First-principles data

At the DFT-r2SCAN level, the nearest metal to an H on metal at an O vacancy holding one H (charge +1) in amorphous In-Ga oxide (In:Ga = 3:1) (remark: such values missed their lab check, which had only other elements; a learned potential made the glass; some sites include a lasting rearrangement of the glass) shows an absolute value of C_Q(¹¹⁵In), averaged over 14 In-occupied sites of 206 MHz, a ¹¹⁵In quadrupole coupling e²qQ/h (C_Q), smallest magnitude among 14 sites occupied by In of 87 MHz, a highest absolute value of C_Q(¹¹⁵In) across 14 sites occupied by indium of 512 MHz, a site-to-site variation in the absolute ¹¹⁵In quadrupole coupling constant C_Q (1σ, 14 indium sites) of 109 MHz, a mean abs(C_Q) of ¹¹⁵In over 3 sites coordinated by 4 O and 1 H of 222 MHz and a mean abs(C_Q) of ¹¹⁵In over 10 sites coordinated by 5 O and 1 H of 210 MHz.
According to LAK on r2SCAN geometries, a metal with a share of the trapped electrons at an O vacancy (charge 0) in amorphous oxide with a metal composition of In:Ga:Zn = 4:1:1 (remark: such values missed their lab check, which had only other elements; a learned potential made the glass; some sites may ionize in a larger cell; some sites aren't minima in HSE06; some sites include a lasting rearrangement of the glass) has an average absolute ¹¹⁵In quadrupole coupling constant C_Q for the 7 sites where In is bonded to 5 O of 187 MHz.